Calculations on a surface Ru atom (bonded to 9 Ru, and to C and Si of the adsorbate; 0.2 Å above the adsorbate-free surface's top heavy atom) beside reacted SiMe3F (split into C2H6FSi (on Ru) and CH3 (on Ru)) on pristine Ru(0001) (adsorption density 0.99 nm⁻²) with r²SCAN on r²SCAN+rVV10 geometries (remark: other products may be lower) yield a Ru Bader charge (ground state) of -0.15 e and a Bader charge of Ru with the core hole (hole charge included) of -0.43 e.
With PBEsol on rescaled r²SCAN geometries, we obtain for a suspended (111)-oriented film, 0.62 nm in thickness, of cubic Cu in No. 225 (3 layers of atoms, upper face decorated with ordered oxygen adatoms (9 nm⁻²), J ∥ [1-21], T = 300 K) (remark: not checked against measurements; functionals differ widely on its moments) a G_ball/W of 7.66 G₀/nm, a ballistic conductance per unit cross-sectional area of 0.962 ×10¹⁵ S/m², a ballistic conductance per area normalized to the bulk value of 0.846, a σ/σ_bulk in the constant relaxation time approximation with τ = τ_bulk of 0.415 and a fraction of the adsorbate-free film's ballistic conductance along the same lattice direction of 0.799.
Calculations on the etch step *TaBr3 + *Br → TaBr4(g) (the Ta is an adatom, and takes Br from the terrace) on Br-covered Ta(110) (3.3 Br atoms per nm² on the terrace) (cell area 1.23 nm²) with RPBE//r²SCAN+rVV10 (remark: not checked against measurements; its electronic state is in doubt; the open-shell product is less sure) yield an E_des(product) of 2.55 eV.
With HISS, we obtain for a normal In-O bond near the amorphous SiO2/amorphous InGaZnO4 interface (model 2) (0.2 Å into the amorphous SiO2 from interface 2, total charge 0, reaction: In-O + H2O → In-OH + H-O) (remark: one path at one site in one model; the bonds that change differ from those named; the reactants have a lower arrangement; not checked against measurements) an energy of the initial state with respect to the neutral site plus free H2O of 0.20 eV.
Calculations on CH3C* → CH3* + C* on Rh(111) with harmonic transition-state theory on RPBE//rev-vdW-DF2 yield a lg(k_fwd/s⁻¹) at 200 °C of -5.4, a lg(k_fwd/s⁻¹) at 300 °C of -2.1, a lg(k_fwd/s⁻¹) at 400 °C of 0.2 and a log10 of the backward rate constant in site⁻¹ s⁻¹ at 300 °C and unit coverages of 7.5.
Calculations on Y-doped wurtzite GaN with Y on 8.33% of cation sites ((0001) film, -3% biaxial strain, one Ga44Y4N48 SQS, lowest-barrier unconstrained switching path found, 48 f.u.) with HSE06 on r²SCAN+rVV10 geometries (remark: not checked against measurements) yield an energy barrier for polarization reversal of 99.6 meV per formula unit.
Calculations on rupture of the Si–O bond of SiF3-OSi(OH)3 (a molecular model of SiO2) on water attack assisted by 1,2-diaminoethane in aqueous medium (3 extra explicit H2O, [etchant] = 1 M, associative alternative to the lowest pathway found) with LC-ωPBE-D3(BJ)/SMD//B3LYP-D4 (remark: this method missed its lab check) yield an activation free energy at 25 °C (largest rise from the reactants or any earlier minimum) of 41.1 kJ/mol.
Calculations on Au self-diffusion along the Σ5 (310)[001] symmetric tilt grain boundary in fcc Au with r²SCAN (remark: this method missed its lab check; may depend on the cell's width) yield a v_Au migration energy, [1-30] direction of 0.35 eV.
Calculations on the Si-terminated fluorite NiSi2(111) / 4 atomic planes of hcp Ru(0001) / Si-terminated fluorite NiSi2(111) junction (stack listed bottom to top, 7:13:7 surface unit cells, maximum strain 2.2%, twist between close-packed rows of successive crystals 5° then 5°, leads aligned) with r²SCAN (remark: an idealized interface) yield an interlayer spacing (between the Ru and the upper NiSi2) of 1.88 Å, a min. interfacial d(Ru-Si) (Ru layer to top NiSi2) of 2.26 angstrom and a min. interfacial d(Ru-Ni) (Ru layer to top NiSi2) of 2.76 angstrom.
Calculations on Pd_Al in AlN with r²SCAN with HSE06 band edges (remark: less sure for a partly filled d or f shell; the host's gap may be too narrow) yield an ε(2+/+) − E_v of 0.48 eV, an E_c − ε(2+/+) of 5.11 eV, an ε(+/0) − E_v of 1.42 eV, an E_c − ε(+/0) of 4.17 eV, an ε(0/-) − E_v of 2.78 eV and an E_c − ε(0/-) of 2.82 eV.
With r²SCAN+rVV10, we obtain for a free-standing (010) film of 6 cation layers cut from monoclinic (P21/c) ZrO2 (with 1 HF taken up on each face per 27 Å² cell) (remark: not checked against measurements) a CN_eff (cation layer 1 from the surface, two-face average) of 6.1, a CN_eff (cation layer 2 from the surface, two-face average) of 6.7 and a CN_eff (cation layer 3 from the surface, two-face average) of 6.7.
Calculations on the aqueous cleavage of the Ga-P bond of Ga(OH)2(H2O)-PH2 (a cluster model of GaP) by OH⁻ (no further explicit waters, etchant at 1 mol/L, hydrolysis) with r²SCAN-D4/SMD//B3LYP-D4 (remark: this method missed its lab check; the metal has fewer neighbors than in many solids, so may react far more easily than its film; the metal may hold too few waters; with so few waters the separated reactants lie too high, so the etchant seems too reactive; ωB97M-V's barriers on metals are below measured ones) yield an activation free energy at 25 °C (largest rise from the reactants or any earlier minimum) of 94.1 kJ/mol and a log10 of the per-bond transition state theory rate in s⁻¹ at 25 °C in 1 M etchant of -3.7.